DFT results

We ran harmonic transition-state theory on rev-vdW-DF2 on the reaction SiHF* → SiH* + F* on Ir(100) (remark: this method missed its lab check on barriers) and found that its 200 °C forward rate constant, log10(k/s⁻¹) is -2.0, its 300 °C forward rate constant, log10(k/s⁻¹) is 0.5, its 400 °C forward rate constant, log10(k/s⁻¹) is 2.3 and its base-10 logarithm of the per-site reverse rate constant in s⁻¹ at 300 °C and unit coverages is 2.6.
We ran harmonic transition-state theory on rev-vdW-DF2 on the reaction Mo((CH3)3CN)2(N(CH3)2)2* + H* → Mo((CH3)3CN)2(N(CH3)2)* + HN(CH3)2* on Si-terminated Mo5Si3(110) (remark: this method missed its lab check on barriers; the saddle is only one stage's, and another may be higher; DFT didn't follow the whole path) and found that its log10 of the forward rate coefficient in s⁻¹ per surface site at 200 °C, for unit coverages of the reactants is -2.1, its log10 of the forward rate coefficient in s⁻¹ per surface site at 300 °C, for unit coverages of the reactants is 0.6, its log10 of the forward rate coefficient in s⁻¹ per surface site at 400 °C, for unit coverages of the reactants is 2.5 and its base-10 logarithm of the per-site reverse rate constant in s⁻¹ at 300 °C and unit coverages is -3.3.
We ran harmonic transition-state theory on r²SCAN+rVV10//rev-vdW-DF2 on the reaction SiF* → F* + Si* on Si-terminated ZrSi2(021) (axes c < a < b) (remark: the same calculation in rev-vdW-DF2 missed its lab check on barriers) and found that its 200 °C forward rate constant, log10(k/s⁻¹) is -0.9, its 300 °C forward rate constant, log10(k/s⁻¹) is 1.5, its 400 °C forward rate constant, log10(k/s⁻¹) is 3.1 and its base-10 logarithm of the per-site reverse rate constant in s⁻¹ at 300 °C and unit coverages is 1.5.
When the reaction SiH2Cl2* → SiHCl2* + H* on Co/Si-terminated CoSi(100) precovered with 1.9 (Cp) per nm² (1.56 nm² cell) is calculated with harmonic transition-state theory on rev-vdW-DF2 (remark: this method missed its lab check on clean surfaces' barriers), the 200 °C forward rate constant, log10(k/s⁻¹) is 11.0, the 300 °C forward rate constant, log10(k/s⁻¹) is 11.4, the 400 °C forward rate constant, log10(k/s⁻¹) is 11.7, the base-10 logarithm of the per-site reverse rate constant in s⁻¹ at 300 °C and unit coverages is 10.6 and the decadic logarithm of the reactive sticking coefficient at 300 °C in the absence of blocking by the layer is 0.0.
When the reaction Hf(HN(CH3)2)CpN* → HfCpN* + HN(CH3)2* on Hf/N-terminated HfN(100) is calculated with harmonic transition-state theory on rev-vdW-DF2 (remark: this method missed its lab check on barriers), the 200 °C forward rate constant, log10(k/s⁻¹) is 8.6, the 300 °C forward rate constant, log10(k/s⁻¹) is 9.3, the 400 °C forward rate constant, log10(k/s⁻¹) is 9.8 and the base-10 logarithm of the per-site reverse rate constant in s⁻¹ at 300 °C and unit coverages is 6.2.
When the reaction Al(CH3)3* → Al(CH3)2* + CH3* on Ru(0001) precovered with 2.5 acac per nm² (1.59 nm² cell, acac: acetylacetonate) is calculated with harmonic transition-state theory on optB88-vdW//rev-vdW-DF2 (remark: the same calculation in rev-vdW-DF2 missed its lab check on clean surfaces' barriers; an adsorbed state may be short-lived; the barrier may be too low, as DFT didn't follow the whole path; the saddle is mainly another motion than the bond's breaking; may be too fast, as any rise to the separated fragments isn't counted), the 200 °C forward rate constant, log10(k/s⁻¹) is 8.5, the 300 °C forward rate constant, log10(k/s⁻¹) is 9.1 and the 400 °C forward rate constant, log10(k/s⁻¹) is 9.6.
We ran harmonic transition-state theory on rev-vdW-DF2 on the splitting of surface-bound WOF4 into adsorbed WOF3 and one fluorine adatom on the silicon-terminated (112) face of tetragonal WSi2 precovered with 5.6 iodine atoms per square nanometer (cell cross-section 1.24 nm^2) (remark: this method missed its lab check on clean surfaces' barriers; the surface itself rearranges; the layer has a lower arrangement that the search missed; the layer rearranges into a higher form than its reference, and a lower one may exist; may include a further rebuilding of the surface; may be too fast, as any rise to the separated fragments isn't counted) and found that its 200 °C forward rate constant, log10(k/s⁻¹) is 0.7, its 300 °C forward rate constant, log10(k/s⁻¹) is 2.7 and its 400 °C forward rate constant, log10(k/s⁻¹) is 4.1.
When the reaction Ti(N(CH3)2)3(Cp)* + H* → Ti(N(CH3)2)3* + CpH* on Si-terminated C49-TiSi2(021) (axes a < c < b) is calculated with harmonic transition-state theory on r²SCAN+rVV10//rev-vdW-DF2 (remark: the same calculation in rev-vdW-DF2 missed its lab check on barriers; the path may rise further; only an estimate, as no saddle converged), the log10 of the forward rate coefficient in s⁻¹ per surface site at 200 °C, for unit coverages of the reactants is -6.0, the log10 of the forward rate coefficient in s⁻¹ per surface site at 300 °C, for unit coverages of the reactants is -2.4, the log10 of the forward rate coefficient in s⁻¹ per surface site at 400 °C, for unit coverages of the reactants is 0.1 and the base-10 logarithm of the per-site reverse rate constant in s⁻¹ at 300 °C and unit coverages is -7.8.